First-principles data

Formula  Space group  System  Theory  Remark  Surface energy [J m⁻²]
TlCu2S2  I4/mmm  (101)-oriented surface, 10.7 Å film  WC  doubtful: it includes the strain energy of another functional's geometry  0.4
Pt2GeCO2  Pc  (010) surface, 16.2 Å film  DFT (PBEsol)  -  1.0
InSe  Pnnm  (010) surface, 5.5 Å film  DFT (PBEsol)  -  0.4
PbBi  P4/mmm  (110) surface, 12.5 Å film  r2SCAN+SOC  -  0.3